Simulation summary

r²SCAN run on ScCu4Au in F-43m finished: theoretical band gap with spin-orbit coupling = 0.00 eV
HSE run on LiHfSnS4 in Imma finished: theoretical band gap with spin-orbit coupling = 0.00 eV
HSE run on tetragonal IrPdSb in P4/nmm, #129 finished: theoretical band gap with spin-orbit coupling = 0.00 eV
r²SCAN run on hexagonal ZrCuAuAl in P-6m2, #187 finished: theoretical band gap with spin-orbit coupling = 0.00 eV
r²SCAN run on tetragonal Hf4CN in I4_1md, #109 finished: theoretical band gap with spin-orbit coupling = 0.00 eV
r²SCAN run on PaOsSn in P-62m finished: theoretical band gap with spin-orbit coupling = 0.00 eV
r²SCAN run on orthorhombic HfCoAl4 in Pmma, #51 finished: theoretical band gap with spin-orbit coupling = 0.00 eV
r²SCAN run on orthorhombic La4IrPt3 in Pmm2, #25 finished: theoretical band gap with spin-orbit coupling = 0.00 eV